Computed values

crystal  symmetry  case  lab value  method  remark  result
orthorhombic Al3PAs2  Cmc2_1, #36  +3% uniaxial strain parallel to [010]  -  HSE06@PBE  -  computed smallest direct gap 2.377 eV
tetragonal La2AlNiO6  P4/mmm, #123  biaxially strained by -0.5% in the (001) plane  -  r²SCAN  -  density of states within about 0.2 eV of the Fermi level 0.115 states/eV per atom; spin polarisation near the Fermi level -4.99 %
vacancy-ordered double perovskite cesium hexachlorostannate  -  (001)-plane biaxial strain: +1.5%, cell clamped out of plane  -  PBEsol  -  energy relative to the unstrained cell 0.925 meV/atom; mean in-plane stress, positive in tension 0.325 GPa
tetragonal In2AlN3  I-4m2, #119  -  -  r²SCAN  -  computed band gap 0.9 eV
orthorhombic BeBrCl  Pbam, #55  -2% uniaxial strain parallel to [001]  -  PBE+D3(BJ)  -  lowest optical phonon at the zone centre (negative if imaginary) 32.26 cm⁻¹; mean electronic relative permittivity 2.872; long-wavelength refractive index (mean over directions) 1.695
rhombohedral MgCdTe2  R3m, #160  biaxially strained by -0.75% in the (0001) plane  -  PBE  -  computed smallest direct gap 1.379 eV
orthorhombic hafnium silicate  Cmmm, #65  -  HfSiO4 (amorphous): band gap 6.0 eV  HSE06  -  computed band gap 3.5 eV
trigonal TiSnS4  P3m1, #156  -2.25% uniaxial strain parallel to [11-20]  -  vdW-DF-C09  doubtful: the gap is so narrow that the bands may be inverted  hole mass (harmonic mean over directions) 0.202 m_e
4H-zinc sulfide  -  biaxially strained by +1.5% in the (0001) plane  unstrained ZnS (phase not stated): hole mass 0.58 m_e  PBEsol  -  hole mass (harmonic mean over directions) 0.389 m_e; energy relative to the unstrained cell 3.888 meV/atom; mean in-plane stress, positive in tension 2.274 GPa
tetragonal Li2BiNbO6  P4/m, #83  -  -  SevenNet-l3i5 (machine-learned potential)  -  bulk modulus 115 GPa
NiAs-type MoN  P63/mmc  +4.5% biaxial strain in the (0001) plane  -  PBE  -  strain normal to the (0001) plane -2.490 %
orthorhombic MnGeO4  Cmmm, #65  under +1.5% shear between [001] and [010]  -  PBE  -  largest spin moment on one atom 2.613 μB; energy relative to the unstrained cell 1.052 meV/atom; shear stress 2.321 GPa
tetragonal YSc2InN4  I-4m2, #119  biaxially strained by +0.75% in the (001) plane  -  r²SCAN  -  volume 13 Å³/atom
rhombohedral Zr3Au4  R-3, #148  -  -  SevenNet-0 (machine-learned potential)  -  elastic constant C44 16.64 GPa; Poisson's ratio (Hill average) 0.439; longitudinal speed of sound in a polycrystal 3.593 km/s; transverse speed of sound in a polycrystal 1.184 km/s; elastic Debye temperature 147.7 K
rhombohedral RuCoSi4  R-3m, #166  -  -  PBEsol  -  lattice constant a 3.741 Å; lattice constant c 20.21 Å; density 5.537 g/cm³; mean distance to the nearest neighbour 2.302 Å; shortest distance from Ru to its first shell of neighbours 2.433 Å; longest distance from Ru to its first shell of neighbours 2.535 Å
hexagonal tungsten disilicide  -  -  -  WC  doubtful: it includes the strain energy of another functional's geometry  energy relative to the MoSi2 type structure 67.84 meV/atom
cubic cesium strontium fluoride  Pm-3m, #221  -  -  r²SCAN  -  computed band gap 7.1 eV
monoclinic Ir2Ni2SiGe3  Pm, #6  -  -  PBE  -  formation energy -0.3 eV/atom
monoclinic Ga2Al2SnO8  C2/m, #12  biaxially strained by +2% in the (100) plane  -  PET-OMat-S (machine-learned potential)  -  energy relative to the unstrained cell 8.626 meV/atom; mean in-plane stress, positive in tension 5.967 GPa
vanadium dioxide(R)  -  FM ordering  -  HSE06  -  largest spin moment on one atom 1.026 μB
trigonal In2GaP2As  P3m1, #156  -  -  PBE  -  formation energy -0.3 eV/atom
rhombohedral MnBi2P2I2  R-3m, #166  biaxially strained by -1.5% in the (0001) plane  -  PBE  doubtful  density of states within about 0.2 eV of the Fermi level 0.144 states/eV per atom; spin polarisation near the Fermi level 1.79 %
zinc-blende boron phosphide  -  +3% uniaxial strain parallel to [111]  -  PET-OMat-S (machine-learned potential)  -  energy relative to the unstrained cell 11.34 meV/atom; uniaxial stress, positive in tension 10.26 GPa
monoclinic Ti2Nb3N5  C2/m, #12  -  -  PET-MAD-S 1.6 (machine-learned potential)  -  shear modulus (Hill average) 128.0 GPa; Young's modulus (Hill average) 332.1 GPa; Poisson's ratio (Hill average) 0.297; longitudinal speed of sound in a polycrystal 7.853 km/s; transverse speed of sound in a polycrystal 4.216 km/s; elastic Debye temperature 645.2 K
Ti3Ta3Al2C4  P-3m1  +1.6% biaxial strain in the (11-20) plane, other dimensions held  -  PBEsol  -  density of states within about 0.4 eV of the Fermi level 0.305 states/eV per atom
monoclinic NaSc2LiO4  C2/m, #12  -  -  SevenNet-0 (machine-learned potential)  without LO-TO splitting  highest zone-center phonon 535 cm-1
monoclinic InB2N2P  Cm, #8  -  -  PBEsol  -  lattice constant a 15.70 Å; lattice constant b 3.019 Å; lattice constant c 9.470 Å; density 3.608 g/cm³; mean distance to the nearest neighbour 1.572 Å; β of the conventional cell 126.7 °
tetragonal zirconium germanate  P4/nbm, #125  -  -  vdW-DF-cx  -  computed smallest direct gap 3.652 eV
TiMoN  I-4m2  -1% uniaxial strain along [001]  -  LDA  -  density of states within about 0.2 eV of the Fermi level 0.502 states/eV per atom; energy relative to the unstrained cell 0.940 meV/atom; uniaxial stress, positive in tension -2.632 GPa
GeSb2SeTe3  -  two-dimensional (2D) nanosheet  -  rSCAN  doubtful  electron affinity 4.9 eV
SrCaO2  P-6m2  +1% uniaxial strain along [1-100]  -  PBE+D3  -  volume 16 Å³/atom
rhombohedral lanthanum gallate  R-3c, #167  +0.75% uniaxial strain parallel to [0001]  -  PBE  doubtful  hole mass (harmonic mean over directions) 1.650 m_e